According to r2SCAN meta-GGA, Fe-B-Ta amorphous alloy (16 at.% B and 8 at.% Ta, balance Fe) (remark: a learned potential made the glass) has a material density of 8.61 g/cc.